Gd₃NpO₄Br₄ [No. 38] by r2SCAN+rVV10 shifted to the HSE06 gap -> zero-frequency electronic refractive index 2.03, high-frequency dielectric constant 4.12, RI at 589 nm 2.07, Δn(λ → ∞) 0.087, birefringence (λ = 589 nm) 0.099, Vd 30
C₁₂H₈ClFN₄O₇ [No. 2] by r2SCAN+rVV10 shifted to the HSE06 gap -> zero-frequency electronic refractive index 1.88, high-frequency dielectric constant 3.54, RI at 589 nm 1.99, Δn(λ → ∞) 0.577, birefringence (λ = 589 nm) 0.698, Vd 8.5